DFT results

According to HSE, NbSiP in P4/nmm has a K_0 of 186 GPa. At the optPBE-vdW level, V2NiSi2 in Immm (constrained to the Nb2NiSi2 lattice) shows a DOS within ~0.2 eV of E_F of 0.631 states/eV per atom. At the HSE level, Cu2ZnSnS4 in I-4 (-3% uniaxial strain along [001]) shows a computed energy band gap of 1.27 eV. At the DFT-LDA level, ZnGa2Te4 in P-42m shows a volume per atom of 29.0 Å3/atom. At the HSE level, Ni4InGe3 in Im-3m shows a volume per atom of 13.2 Å3/atom. According to RPA@r²SCAN, HfH2SeS in C2/m has an energy of mixing ΔE_mix (reference states: HfH2Se2 and HfH2S2, both in space group C2/m) of 3.936 meV per atom. According to GGA-PBEsol, Ga4AsSb3 in I-42m has a volume per atom of 27.0 Å3/atom. According to r²SCAN+rVV10, In4Bi3SbS4 in P1 has a volume per atom of 29.8 Å3/atom. At the GGA-PBEsol level, TaMn4Ru in F-43m (remark: without LO-TO splitting) shows an ω_max(Γ) of 313 cm^-1. When YGe2 (phase not stated) is measured, the band gap is 0 eV (a metal, no gap). At the HSE level, YGe2 in I4/mmm shows a computed energy band gap of 0.00 eV. At the GGA-PBEsol level, NbRhAl2 in P4/mmm shows a K_0 of 177 GPa. At the r²SCAN level, Mg6IrRh2 in P-3m1 shows an a of 4.491 angstrom, a c-axis lattice parameter of 8.505 angstrom, a density of 6.078 g/cc and a mean NN distance of 2.646 angstrom. According to r²SCAN, La3AlO in Pm-3m (+1.12% shear strain between [110] and [001]) has a mean NN distance of 2.725 angstrom, a shortest Al–neighbor distance in the first coordination shell of 3.549 angstrom and a maximum first-shell bond length around aluminum of 3.577 angstrom. According to PET-MAD-S 1.6+D3(BJ) (machine-learned potential), HgBe3S3Se in R3m (under uniaxial strain of +1% in the [11-20] direction) has a volume per atom of 17.4 Å3/atom. According to MACE-MPA-0 (machine-learned potential), Pd5SbGe in P4/mmm has a volume per atom of 16.7 Å3/atom. At the GGA-PBEsol level, Mo3Co3Al2 in R32 shows a K_0 of 217 GPa.